Calculated properties

a single Nb adatom at a close-packed step of Ag(100) / transition-state theory on r2SCAN+rVV10 (remark: this method missed its lab check on barriers; the adatom is metastable, as it's lower once it enters or rearranges the surface; the prefactor is assumed, and may be tenfold off) / exchange rate per path for step descent at 25 °C: 2.9e+06 s⁻¹ / exchange rate per path for step descent at 100 °C: 4.6e+07 s⁻¹ / exchange rate per path for step descent at 250 °C: 1.1e+09 s⁻¹ / exchange rate per path for step descent at 400 °C: 6.3e+09 s⁻¹